Simulation summary

Within HISS, an O vacancy with added F near the interface of amorphous Al2O3 on amorphous InGaZnO4 (1.2 Å into the amorphous Al2O3 from interface 1) (remark: one site in one model; includes a wider rearrangement of the stack; not checked against measurements) is found to have a detachment energy of fluorine as a free atom, with the charge state staying at +1 of 6.30 eV.

Within hybrid DFT (HSE06), Al_Ga+F near the a-SiO2/a-InGaZnO4 interface (model 2) (6.4 Å into the amorphous InGaZnO4 from interface 1) (remark: one site in one model; includes a wider rearrangement of the stack; an unsure charge correction; its depth differs with its charge; not checked against measurements) is found to have a binding energy with respect to atomic F (positive = exothermic binding) at EF = EV of amorphous InGaZnO4 of 5.11 eV.

Within HISS, oxygen-vacancy–fluorine complex near the interface of an amorphous HfO2 film on amorphous InGa3Zn2O8 (0.7 Å into the amorphous InGa3Zn2O8 from interface 2) (remark: one site in one model; not checked against measurements) is found to have a detachment energy of fluorine as a free atom, with the charge state staying at +1 of 6.44 eV.